Crystal; Space group; Case; Theory; Remark; Result
LaYIrGa (010) surface; Amm2; t_film = 8.3 Å; r2SCAN+SOC; -; WF 2.77 eV
CaTaGe; P4/nmm; -; optB88-vdW; -; DOS within ~0.4 eV of EF 0.600 states/eV per atom
CaPt6B2; P-31m; neutral boron vacancy defect (Vac_{B}), 27-atom supercell, referenced to the pure elements; HSE06 hybrid DFT; doubtful: it includes the strain energy of another functional's geometry; formation enthalpy 2.27 eV
Mg5TiIr6; Immm; -; DFT (PBEsol); -; Debye temperature ΘD from the average sound velocity 351.8 K
Nb2AuC; P63/mmc; N substituting for C, 1 in 8; r2SCAN meta-GGA; -; substitution energy E_sub -0.91 eV
V5Mo; C2/m; -; HSE06 hybrid DFT; doubtful: it includes the strain energy of another functional's geometry; formation enthalpy -0.06 eV/atom
Ir3NiSi2; P-4m2; neutral iridium vacancy defect (Vac_{Ir}) (site 3 of 3), simulation box of 24 atoms; r2SCAN meta-GGA; -; DOS within ~0.4 eV of EF 0.567 states/eV per atom
FeRuZn6; Cmcm; -; PET-OMat-S (machine-learned potential); not the ground state; bulk elastic modulus 123 GPa
Ta4ZnC2P; P-6m2; Si substituting for C, 1 in 8; PET-OMAD-S (machine-learned potential); -; substitution energy E_sub 3.06 eV
Sn2Si5CGe6; P1; neutral germanium vacancy defect (Vac_{Ge}) (site 2 of 6), 28-atom supercell, referenced to the pure elements; HSE06 hybrid DFT; doubtful: it includes the strain energy of another functional's geometry; formation enthalpy 1.70 eV
β-Y2Si2O7; C2/m; Mo substituting for Si, 1 in 6; r2SCAN meta-GGA; -; "net spin magnetic moment per cell 2 μB; largest local spin magnetic moment μ_spin 1.076 μB"
TiRuIr2O8; Imm2; -; HSE06 hybrid DFT; -; "DOS within ~0.4 eV of EF 0.253 states/eV per atom; E_mix (ref. RuIrO4 and TiIrO4, both I41md) 17.36 meV/atom"
CoRhAs2 (010) surface; P21/m; t_film = 3.5 Å; WC; -; WF 4.96 eV
MnB; Cmcm; Lu substituting for Mn, 8.33% Lu; r2SCAN+rVV10; -; "DOS within ~0.4 eV of EF 0.380 states/eV per atom; spin polarization around the Fermi energy 2.86 %; net spin magnetic moment per cell 22.92 μB; largest local spin magnetic moment μ_spin 2.315 μB"
YSc2Ag3S6; P31m; -; HSE06 hybrid DFT; -; "Voigt–Reuss–Hill shear modulus 22.78 GPa; Young's modulus (Voigt–Reuss–Hill average) 61.27 GPa; E_mix (ref. YAgS2 and ScAgS2, both P3m1) 6.147 meV/atom; ν (Hill average) 0.345; vL (polycrystal) 4.668 km/s; S-wave velocity of the polycrystalline material 2.272 km/s"
KCdBiCl6 (11-20) surface; P312; t_film = 6.9 Å; r2SCAN+SOC; doubtful: it includes the strain energy of another functional's geometry; E_surf 0.18 J m⁻²
ordered ZnSn0.25Ge0.25Si0.5As2; P1; -; HSE06 hybrid DFT; doubtful: it includes the strain energy of another functional's geometry; formation enthalpy -0.21 eV/atom
Y5SiSe4 (100) surface; I4/m; t_film = 18.1 Å; r2SCAN+SOC; -; DOS within ~0.2 eV of EF 0.380 states/eV per atom
Cu4As (100) surface; I4/m; t_film = 8.7 Å; r2SCAN meta-GGA; -; DOS within ~0.2 eV of EF 0.345 states/eV per atom
ordered Mg0.5Zn1.5Ga; Immm; calcium dopant on a magnesium site (Ca_{Mg}), 1 out of 6; DFT (PBEsol); -; DOS within ~0.4 eV of EF 0.278 states/eV per atom
Ba2Zn2O2SeTe; P3m1; (11-20) surface, 4.2 Å film; HISS+SOC; -; IP 5.14 eV
Pd2Te3; R-3m; (10-11) surface, 14.3 Å film; BEEF-vdW; -; DOS within ~0.2 eV of EF 0.484 states/eV per atom
AuAg4Al; Cmmm; neutral silver vacancy defect (Vac_{Ag}) (site 1 of 2), simulation box of 36 atoms; HSEsol; -; DOS within ~0.4 eV of EF 0.261 states/eV per atom
LaPt2PdSi2; C2/m; -; HSE06 hybrid DFT; -; DOS within ~0.4 eV of EF 0.389 states/eV per atom